- PbV3O6(PO4) (P2_1/c): r²SCAN+U (remark: the magnetic order is undecided) largest local moment 0.71 μ_B, μ_0M 0.12 T
- LiV3(BO3)2(CO3)2 (P-1): r²SCAN largest local moment 1.61 μ_B, μ_0M 0.39 T, energy gain of the FM state over the most stable alternative spin configuration 5 meV per magnetic atom
- NaCuFeF6 (C2): r²SCAN largest local moment 3.96 μ_B, μ_0M 0.40 T
- GdTi3Ni3Sn4 (R3m): r²SCAN largest local moment 7.11 μ_B, μ_0M 0.39 T, magnitude of the spin polarization at the Fermi level 9 %, energy gain of the FM state over the most stable alternative spin configuration 0.0 meV per magnetic atom
- Sr2ZnOsO6 double perovskite: r²SCAN largest local moment 0.90 μ_B, μ_0M 0.19 T, magnitude of the spin polarization at the Fermi level 100 %, energy gain of the FM state over the most stable alternative spin configuration 24 meV per magnetic atom
- KCoFe3O7 (P3): r²SCAN+U largest local moment 3.89 μ_B, μ_0M 0.00 T, energy gain of the FM state over the most stable alternative spin configuration -324 meV per magnetic atom
- Ti4MnBi2 (I4/mcm): r²SCAN+rVV10 largest local moment 2.27 μ_B, μ_0M 0.08 T, magnitude of the spin polarization at the Fermi level 70 %, energy gain of the FM state over the most stable alternative spin configuration 5 meV per magnetic atom
- Co5H (I4/m): r²SCAN largest local moment 1.83 μ_B, μ_0M 1.86 T, magnitude of the spin polarization at the Fermi level 66 %, energy gain of the FM state over the most stable alternative spin configuration 237 meV per magnetic atom
- Fe3Ge2 (R-3m): PBE largest local moment 1.77 μ_B, μ_0M 0.87 T, magnitude of the spin polarization at the Fermi level 36 %, energy gain of the FM state over the most stable alternative spin configuration 2 meV per magnetic atom; vs expt.: Fe1.5Ge (alloy, Ni2In type, P63/mmc): saturation moment per atom 0.84 μB
- TiNbMo (P4/nmm): r²SCAN largest local moment 0.33 μ_B, μ_0M 0.00 T, magnitude of the spin polarization at the Fermi level 0.0 %, energy gain of the FM state over the most stable alternative spin configuration -2 meV per magnetic atom
- ZrFe4P2H (Pmn2_1): r²SCAN largest local moment 2.40 μ_B, μ_0M 1.15 T, magnitude of the spin polarization at the Fermi level 23 %, energy gain of the FM state over the most stable alternative spin configuration 55 meV per magnetic atom
- Ag2FeGeSe4 (Pc): r²SCAN largest local moment 3.30 μ_B, μ_0M 0.00 T, energy gain of the FM state over the most stable alternative spin configuration -9 meV per magnetic atom
- Li3NiF6 (C2/m): r²SCAN+U largest local moment 0.89 μ_B, μ_0M 0.00 T, energy gain of the FM state over the most stable alternative spin configuration -55 meV per magnetic atom
- NbRh (Pmma): r²SCAN largest local moment 0.06 μ_B, μ_0M 0.03 T, magnitude of the spin polarization at the Fermi level 1 %, energy gain of the FM state over the most stable alternative spin configuration 0.0 meV per magnetic atom
- Co9H (Immm): r²SCAN largest local moment 1.98 μ_B, μ_0M 1.92 T, magnitude of the spin polarization at the Fermi level 66 %, energy gain of the FM state over the most stable alternative spin configuration 180 meV per magnetic atom
- Mn2PtO6 (C2/m): r²SCAN (remark: the magnetic order is undecided) largest local moment 2.43 μ_B, μ_0M 0.00 T, magnitude of the spin polarization at the Fermi level 95 %, energy gain of the FM state over the most stable alternative spin configuration -35 meV per magnetic atom